{"formula": "tetragonal (P42/nmc) Hf0.25Zr0.75O2 with Sc on 12.5% of the cation sites and compensating vacancies on 3.12% of the O sites", "case": "stress-free, one quasi-random Zr21Hf7Sc4O62 cell", "xc": "r2SCAN+rVV10", "mass density ρ [g/cm^3]": 6.828, "effective phonon frequency of the polar modes [cm-1]": 229}
{"formula": "tungsten (W)", "sg": "Im-3m", "case": "randomly distributed Mo_W substitutional defects, 12.0 per 100 lattice sites", "xc": "DFT-PBEsol", "ρ_calc [g/cm^3]": 18.6, "volumetric strain with respect to the ideal crystal with an equal number of sites (error bar of at least 0.5 percentage points) [%]": -0.3}
{"formula": "ZrO2 in the tetragonal P42/nmc structure with S substituted on 1.56% of the anion sites", "case": "stress-free, Zr32O63S cell", "xc": "r2SCAN+rVV10", "remark": "the tetragonal cell is distorted, and is tetragonal only on average", "mass density ρ [g/cm^3]": 5.996, "effective phonon frequency of the polar modes [cm-1]": 200}
{"formula": "solid Fe(C7H5Cl2)(C5H5) (C7H5Cl2 has SMILES ClC(Cl)=C[c-]1cccc1)", "case": "molecular crystal, space group P21/c, 4 formula units per primitive cell", "xc": "rev-vdW-DF2", "D_calc [g/cm^3]": 1.736, "unit-cell length along the unique axis [Å]": 7.393, "lowest optic mode frequency at the Brillouin-zone centre [cm-1]": 27}
{"formula": "t-phase HfO2 (P42/nmc) with 6.25% Lu (cation-site basis) and 1.56% compensating O vacancies (O-site basis)", "case": "clamped to the polar phase's (111) plane at -2% biaxial strain, in its own lowest orientation, one quasi-random Hf30Lu2O63 cell", "xc": "r2SCAN+rVV10", "remark": "the tetragonal cell is distorted, and is tetragonal only on average", "mass density ρ [g/cm^3]": 10.462, "effective phonon frequency of the polar modes [cm-1]": 241}
{"formula": "solid Mg(C13H19N2)2 (C13H19N2 has SMILES CC(C)N=c1cccccc1[N-]C(C)C)", "case": "molecular crystal, space group P21/c, 4 formula units per primitive cell", "xc": "rev-vdW-DF2", "D_calc [g/cm^3]": 1.186, "unit-cell length along the unique axis [Å]": 18.117}
{"formula": "IrAl", "sg": "Pm3̄m, no. 221", "case": "Cl randomly substituted for Ir, 6.1 defects per 100 lattice sites, i.e. 12% of the Ir sublattice", "xc": "DFT-PBEsol", "remark": "many defects may have changed form on relaxing; not fully relaxed", "ρ_calc [g/cm^3]": 12.0, "volumetric strain with respect to the ideal crystal with an equal number of sites (error bar of at least 0.5 percentage points) [%]": 3.7}
{"formula": "solid Ga(C8H11N2)2(Me) (C8H11N2 has SMILES CC(C)N=Cc1ccc[n-]1)", "case": "molecular crystal, space group P21/c, 8 formula units per primitive cell, hypothetical packing copied from the Al analogue", "xc": "rev-vdW-DF2", "D_calc [g/cm^3]": 1.341, "unit-cell length along the unique axis [Å]": 9.285}